Computed values

InGaZnO4 (amorphous, low density, 4.75 g/cm³), O atom (neighbours Ga at 1.83 Å (which has 4 O), Ga at 1.85 Å (4 O), In at 2.18 Å (5 O), In at 2.40 Å (6 O); 2.96 Å from the defect) at interstitial H (charge -1; as H on metal; nearest metals Ga at 1.6 Å, In at 2.9 Å, Zn at 2.9 Å, In at 3.1 Å and Zn at 3.1 Å); r²SCAN ΔSCF (remark: not checked against measurements; a learned potential made the glass; the structure isn't a minimum in HSE06; usually not the lowest form at this charge; includes a lasting rearrangement of the glass; without the cell's charged background, about 0.2 eV higher per unit of positive charge); O 1s core-level binding energy shift relative to the O average in the defect-free film -0.01 eV